First-principles data

| Formula | Symmetry | Method | Remark | Result |
|---|---|---|---|---|
| Zr3AlGeSiTe3 | Pmn2_1, No. 31 | r2SCAN+rVV10 | - | shear modulus μ 62 GPa; elastic modulus 152 GPa |
| K4PO5H | P2_13, No. 198 | r2SCAN | - | net spin moment 0.00 μB per atom |
| Tl3Si26 | P-3m1, No. 164 | r2SCAN+rVV10 | - | V/N 21.2 Å³ per atom |
| In3Sc5Mg4S16(10-17) surface | R-3m, No. 166 | r2SCAN+rVV10 | may be polar | surface energy σ 0.91 J/m2 |
| WZn3N4 | Pmn2_1, No. 31 | the study of doping limits (r2SCAN+rVV10, against HSE06's band edges) | - | E_pin(p-type) − E_VBM 0.86 eV; n-type pinning energy below the CBM 0.45 eV |
| RbTa7Mo2N10 | Amm2 | r2SCAN+rVV10 | - | ΔEf -1.16 eV atom⁻¹ |
| chalcopyrite SnMgAs2(110) surface | - | r2SCAN | - | adsorption energy of intact H2O (r²SCAN) -1.23 eV |
| Ca3AgAlAs2Se2 | Cc | HSE06 | - | net spin moment 0.00 μB per atom |
| CaMnB2O6 | C2/c | HSE06 | - | calculated minimum direct band gap 3.33 eV |
| Y6Ge17 | P-62m | r2SCAN | - | mass per unit volume 5.70 g cm⁻³; decomposition energy (negative if stable) 97 meV per atom; D(EF) 0.27 per eV per atom |
| η-carbide Fe6W6C | - | r2SCAN | - | shear modulus μ 134 GPa; elastic modulus 345 GPa |
| Pd7B4 | C2/c, No. 15 | r2SCAN | - | mass per unit volume 9.69 g cm⁻³; decomposition energy (negative if stable) 76 meV per atom; atomization energy per atom 5.03 eV atom⁻¹; D(EF) 0.24 per eV per atom |
| Pd14Y5 | P-1, No. 2 | r2SCAN | - | mass per unit volume 9.45 g cm⁻³; decomposition energy (negative if stable) 38 meV per atom; atomization energy per atom 4.95 eV atom⁻¹; D(EF) 0.29 per eV per atom |
| Al2BiS4 | P4/nnc, No. 126 | the study of doping limits (r2SCAN, against HSE06's band edges) | - | n-type pinning energy below the CBM 0.58 eV |
| Al2Ni8Si | I4/mmm, No. 139 | r2SCAN | - | shear modulus μ 82 GPa; elastic modulus 216 GPa |
| HgBiO2I | P4mm, No. 99 | r2SCAN+D4 | - | net spin moment 0.00 μB per atom |